compound	space group	system	functional	remark	result
o-HfO2	Pca2_1	pair made of Si at the Hf position and Ti at the Hf position, charge +1, spin 1/2, about C1 symmetry, nucleus: O with 1 Si at 1.86 Å and 2 Hf at 2.08 to 2.21 Å, 2.27 Å from the atom with the most spin	DD-PBE0 on HSE06 geometries	a lower, rearranged state exists; the electron may be partly the host's own	a_iso(¹⁷O) -40.2 MHz; anisotropic part b of the ¹⁷O hyperfine interaction (A∥ = a_iso + 2b) -37.5 MHz; ¹⁷O quadrupolar coupling constant CQ -2.86 MHz; Voronoi spin population of the atom 0.222 electrons
orthorhombic Mo2C	Pbcn	dissolved Be, chemical potentials bounded by the elemental phases or spontaneous vacancy formation, competing compounds not considered	r²SCAN	this method missed its lab check	activation energy for Mo-vacancy-mediated diffusion at equilibrium under Mo-rich conditions, referenced to the most stable site 4.65 eV; activation energy for Mo-vacancy-mediated diffusion at equilibrium under C-rich conditions, referenced to the most stable site 4.40 eV